Calculated properties

| Compound | Space group | System | Theory | Remark | Result |
|---|---|---|---|---|---|
| Ag₆P₂TeS₇ | Pm, monoclinic | - | PET-OMat-S (machine-learned potential) | - | K0 42 GPa |
| (110)-oriented CuRu₂NbTa₂ surface | P4mm, tetragonal | 4.3 Å film | DFT (PBEsol) | - | work function Φ 4.45 eV |
| Y5SnS4 | I4/m | Br substituting for S, 1 in 12 | r2SCAN meta-GGA | - | density of states N(E) averaged over approximately EF ± 0.4 eV 0.391 states/eV per atom |
| Li4OsH6 | R-3c | Co substituting for Os, 1 in 4 | MS1 | - | calculated largest Eg near the Fermi energy 1.829 eV; calculated HOMO-LUMO gap 0.000 eV |
| PdLaSi | I4₁md, tetragonal | Gd on the La site (Gd_La), 10% Gd | r2SCAN meta-GGA | - | density of states N(E) averaged over approximately EF ± 0.4 eV 0.590 states/eV per atom; spin polarization near EF 0.87 %; total magnetization of the cell 7.149 μ_B; max. atomic spin moment ms 7.148 μ_B |
| Sr2SnI6 | C2/m | - | optB86b-vdW | doubtful: it includes the strain energy of another functional's geometry | ΔHf -1.66 eV per atom |
| Ga₃Co₄Fe | P4/mmm, tetragonal | neutral Co antisite on the Ga site (Co_Ga) (8-fold site), 32-atom cell | r2SCAN meta-GGA | - | density of states N(E) averaged over approximately EF ± 0.4 eV 0.454 states/eV per atom; spin polarization near EF -11.50 %; max. atomic spin moment ms 3.043 μ_B |
| PtNbS₄ | P-3m1, trigonal | Sb on the S site (Sb_S) (next to 3 Nb), 1 in 16 | HSE06+D3(BJ) | - | density of states N(E) averaged over approximately EF ± 0.4 eV 0.269 states/eV per atom |
| Y₅Ge₃ | P6₃/mcm, hexagonal | neutral Xe interstitial defect (Xeᵢ), 32-atom cell, Ge-rich | r2SCAN meta-GGA | - | defect formation energy 4.17 eV |
| corundum-type V2O3 | R-3c | Zr substituting for V, 1 in 16 | DFT (PBEsol) | doubtful | substitutional energy -1.38 eV |
| Cu₂RbCs₃P₂ | Pm, monoclinic | As on the P site (As_P) (10-fold site), 1 in 8 | HSE06 hybrid DFT | - | cell length a 6.387 angstrom; unit cell dimension b 6.337 angstrom; cell parameter along the c axis 6.977 angstrom; average distance from the dopant site to its 2 nearest neighbors 2.352 angstrom; volumetric strain based on volume per atom 0.844 % |
| Ni₃PtFe₃Mn | P4mm, tetragonal | - | DFT (PBEsol) | - | elastic modulus C13 165.8 GPa; elastic modulus C33 298.1 GPa; elastic modulus C44 130.2 GPa; max. atomic spin moment ms 3.163 μ_B; νH 0.291; longitudinal sound speed in the polycrystalline material 5.566 km/s |
| CoKCl₃ | - | thin (10-10)-oriented layer, about 12 Å thick (on the ordered crystal's own axes), with Cs for the outermost K | SOGGA | - | density of states N(E) averaged over approximately EF ± 0.2 eV 0.845 states/eV per atom; spin polarization near EF -95.15 %; max. atomic spin moment ms 2.428 μ_B |
| Cu4Ag2PdIn3Sn2 | Pm | - | DFT (PBEsol) | - | ΔHf 0.03 eV per atom |
| Ag₂PdF₆ | P-31m, trigonal | neutral vacant F site (Va_F), 27-atom cell | r2SCAN meta-GGA | - | mean outward relaxation of the nearest neighbours around the defect -0.056 angstrom; largest displacement magnitude among host-lattice atoms 0.139 angstrom |
| h-Al₂Ti | - | Sb on the Ti site (Sb_Ti), 1 in 12 | DFT (PBEsol) | - | density of states N(E) averaged over approximately EF ± 0.4 eV 0.510 states/eV per atom |
| P (phosphorus) | - | substitutional As (As_P) in a sheet, 1 in 48 | MACE-MPA-0 (machine-learned potential) | doubtful: it relaxed to a cell whose proportions differ from the given one's by over 8% | substitutional energy 0.17 eV |
| SnGe7Te8 | Pm | neutral Te-on-Ge antisite (site 1 of 5), 32-atom cell, from the pure elements | HSE06 hybrid DFT | doubtful: it includes the strain energy of another functional's geometry | defect formation energy 1.26 eV |
| (110)-oriented InRu₂Ta surface | Fm-3m, cubic | 4.5 Å film | r2SCAN meta-GGA | doubtful | density of states N(E) averaged over approximately EF ± 0.2 eV 0.870 states/eV per atom |
| (101)-oriented ZnPt₅ surface | P4/mmm, tetragonal | 10.7 Å film | HSE06 hybrid DFT | - | work function Φ 4.95 eV |
| (11-20)-oriented Sc₂SbS surface | R3m, rhombohedral | 5.6 Å film | DFT (PBEsol) | - | density of states N(E) averaged over approximately EF ± 0.2 eV 0.671 states/eV per atom |
| SnBe₂GeP₄ | I-4, tetragonal | - | vdW-DF2 | - | hole effective mass (harmonic mean over directions) 0.262 m₀ |
| Ga₂Ru₂YB | P4/mmm, tetragonal | Ir on the Ru site (Ir_Ru), 1 in 8 | HSE06 hybrid DFT | - | substitutional energy -0.34 eV |
| YSeF (yttrium fluoroselenide) | P-6m2, hexagonal | - | DFT (PBEsol) | - | K0 100 GPa |
| RhNb₅Ta₄ | P4/mmm, tetragonal | - | r2SCAN meta-GGA | - | volume per atom 17.6 Å³/atom |
| Zn₅CdSe₃Te₃ | Cm, monoclinic | Sb on the Se site (Sb_Se) (site 2 of 3), 1 in 9 | r2SCAN meta-GGA | - | total magnetization of the cell 0.999 μ_B; max. atomic spin moment ms 0.211 μ_B |
| In₂NiIrMg₄ | P-6m2, hexagonal | Cd on the Mg site (Cd_Mg) (next to 3 In, 3 Ir, 4 Mg and 1 Ni), 1 in 16 | DFT (PBEsol) | - | density of states N(E) averaged over approximately EF ± 0.4 eV 0.459 states/eV per atom |
| Ga3AlAs4 | P-4m2 | Ge substituting for As (next to 2 Al and 2 Ga), 1 in 16 | SOGGA | doubtful | substitutional energy 1.33 eV |
| RuSrGe₃ | P6₃/mmc, hexagonal | - | HSE06 hybrid DFT | doubtful: it includes the strain energy of another functional's geometry | ΔHf -0.46 eV per atom |
| ScLa₂Ge₂ | P4/mbm, tetragonal | neutral native Ge interstitial (Geᵢ), 30-atom cell, from the pure elements | r2SCAN meta-GGA | - | defect formation energy -0.57 eV |
| AlIn₂ScN₄ | Amm2, orthorhombic | Cd on the Sc site (Cd_Sc), 1 in 4 | MS-B86bl | - | total magnetization of the cell 1 μ_B; max. atomic spin moment ms 0.212 μ_B |
| Ni2Ge | P-62m | As substituting for Ge (site 1 of 2), 1 in 9 | DFT-LDA | doubtful: it includes the strain energy of another functional's geometry | substitutional energy -0.04 eV |